formula	space group	system	functional	remark	result
ordered In$_{0.5}$Ga$_{0.5}$As$_{0.25}$P$_{0.75}$	C2, no. 5	-	HSE	-	volume 24 Å³ per atom
KCu$_{2}$As$_{2}$	I4/mmm, no. 139	-	PET-OMat-S (machine-learned potential)	-	formation energy per atom -0.2 eV/atom
Ru$_{3}$Pt	Pm$\bar{3}$m, no. 221	constrained to the Fe$_{3}$Pt lattice	GGA-PBEsol	-	lowest q = 0 optical phonon frequency ν$_{opt}$ (minus sign if imaginary) 181.8 cm⁻¹
ordered Sr$_{0.25}$Ca$_{0.75}$S	Cmmm, no. 65	-	GGA-PBEsol	-	volume 23 Å³ per atom
Ca$_{2}$AuGa$_{3}$	Cm, no. 8	uniaxial strain ∥ [001]: -2.4%	GGA-PBEsol	without LO-TO splitting	top zone-centre optical mode 224 cm⁻¹
Ti4GaSi	I422	-	WC	-	theoretical band gap 0.0 eV
ZnRh$_{2}$In	Fm$\bar{3}$m, no. 225	-	PBEsol+D3(BJ)-ATM	-	volume 14 Å³ per atom
KRbZrClI3Br2	P1	-	r²SCAN+rVV10	doubtful	hole effective mass (harmonic mean over directions) 1.510 mₑ
W3NbGeSi7	P4mm	-	GGA-PBEsol	-	K$_{0}$ 215 GPa
MgTlO$_{6}$I	P312, no. 149	-	HSE	-	volume 12 Å³ per atom
TiRh$_{5}$	Cmmm, no. 65	under 5 GPa pressure	GGA-PBEsol	-	volume 13 Å³ per atom
Nb$_{3}$Ru$_{2}$Mo$_{2}$	R$\bar{3}$m, no. 166	-	GGA-PBEsol	-	volume 16 Å³ per atom